Simulation summary

HSE06@PBE run on Al4N3P (P-6m2) finished: calculated band gap = 1.9 eV
vdW-DF-C09 run on ordered TiSi0.875Ge0.125 (P2/m) finished: density of states N(E) averaged over approximately EF ± 0.4 eV = 0.599 states/eV per atom
r2SCAN+D3(BJ) run on SnCuAg2 (P3m1), at 2.5 gigapascals (remark: doubtful: the k-mesh, or the interpolation on it, may be too coarse) finished: density of states N(E) averaged over approximately EF ± 0.2 eV = 0.331 states/eV per atom, mean magnitude of the group velocity on the Fermi surface = 9.569 10⁵ m/s
DFT (r2SCAN) run on Mg2Sb (Fm-3m) (remark: without LO-TO splitting) finished: ω_max(Γ) = 185 cm^-1
revPBE run on ordered CdS0.5Se0.5 (P4/mmm) (remark: doubtful) finished: density of states N(E) averaged over approximately EF ± 0.2 eV = 0.070 states/eV per atom
DFT (LDA) run on As2S2Te (I4_1md) (remark: doubtful: it includes the strain energy of another functional's geometry) finished: ΔEf = 0.0 eV atom⁻¹
DFT (PBE) run on YLuO3 (P3m1) finished: average volume per atom = 13 Å3/atom
DFT (r2SCAN) run on PbSi2 (P3m1), on the lattice of SnSi2 finished: calculated band gap = 0.0 eV
PBE+D3(BJ) run on monoclinic NbTe2 (C2/m), at 1.5 gigapascals finished: Fermi-level density of states = 0.403 states/eV per atom
DFT (PBE) run on SbGaPAs (Pm) finished: ΔEf = 0.0 eV atom⁻¹
DFT (PBE) run on Na3SbSeS3 (R3m), -2.25% biaxial strain in the (0001) plane finished: average volume per atom = 24 Å3/atom
PBE+D3(BJ) run on ordered WSe0.5Te1.5 (P3m1), at 3 gigapascals finished: average volume per atom = 22 Å3/atom
PET-OMAD-S (machine-learned potential) run on defect chalcopyrite In2ZnSe4, biaxial ε∥ = +0.75%, (001) plane finished: E_strained − E_unstrained = 0.425 meV per atom, half-trace of the in-plane stress tensor (compression negative) = 0.342 GPa
DFT (PBE) run on Mn3CdSe4 (P3m1), under biaxial strain of +2.4% in the (0001) plane, other dimensions fixed finished: maximum atom-resolved spin moment = 4.307 Bohr magnetons, E_strained − E_unstrained = 10.28 meV per atom, half-trace of the in-plane stress tensor (compression negative) = 2.494 GPa
DFT (PBE) run on AlBN2 (P3m1), biaxial ε∥ = -3%, (0001) plane finished: minimum optical phonon frequency ω_min at the Γ point (imaginary modes negative) = 148.3 cm^-1, direction-averaged optical dielectric constant = 4.829
DFT (PBE) run on Ca3Ru2O7 (I4/mmm) finished: net spin moment = 0.3 μ_B/atom